Simulation summary

formula  symmetry  system  method  remark  result
orthorhombic tungsten ruthenium nitride (W$_3$RuN$_4$)  Fmm2, no. 42  -  DFT-PBEsol  -  N(E) within ~0.4 eV of E$_F$ 0.422 states/eV per atom
trigonal CoAg$_4$Cu$_3$ intermetallic  P3m1, no. 156  -  EAM (force field)  -  lowest zone-center optical phonon frequency (negative if imaginary) 31.56 cm⁻¹
rhombohedral La$_2$YNi$_9$ intermetallic  R-3m, no. 166  shear strain of +3.38% between the [0001] and [1-100] directions  DFT-HSE06  -  calculated energy band gap 0.0 eV
tetragonal ScPt$_2$Cd intermetallic  P4/mmm, no. 123  -  SCAN  -  calculated energy band gap 0.0 eV
tetragonal ordered YAs$_{0.5}$Sb$_{0.5}$  P4/mmm, no. 123  -  DFT (LDA)  -  N(E) within ~0.2 eV of E$_F$ 0.115 states/eV per atom
MgAg2MnO4  P2/m  -0.75% biaxial strain in the (001) plane  N12  -  atomic volume 11 A^3/atom
Sc2InO  R-3m  -  DFT (LDA)  -  N(E) within ~0.2 eV of E$_F$ 0.316 states/eV per atom; average band velocity magnitude at E$_F$ 4.855 10⁵ m/s
tetragonal niobium iridium germanide (Nb$_2$IrGe$_2$)  P4/mbm, no. 127  -  MACE-MPA-0 (machine-learned potential)  -  bulk modulus B 183 GPa
orthorhombic Ta$_3$Co$_5$ intermetallic  Cmmm, no. 65  uniaxially strained by -2.4% along [010]  PET-OMat-S (machine-learned potential)  -  E$_{strained}$ − E$_{unstrained}$ 4.688 meV/atom; applied uniaxial stress (σ > 0 for tension) -4.727 GPa
tetragonal Cr$_5$Au$_3$ intermetallic  P4/mmm, no. 123  -  DFT-PBEsol  doubtful  crystallographic density D$_x$ 12.38 g/cm³; average nearest-neighbor distance ⟨d$_{NN}$⟩ 2.560 Å; cell length a 3.033 Å; lattice constant c 12.41 Å; average distance from the Cr site to its first coordination shell 2.782 Å
tetragonal HfCdMg$_2$ intermetallic  P4/mmm, no. 123  lattice parameters set to TiCdMg$_2$ values  vdW-DF  -  N(E) within ~0.2 eV of E$_F$ 0.765 states/eV per atom; average band velocity magnitude at E$_F$ 4.043 10⁵ m/s
tetragonal Pt$_5$CuZn$_4$ intermetallic  P4/mmm, no. 123  -  PET-OMat-S (machine-learned potential)  -  atomic volume 14 A^3/atom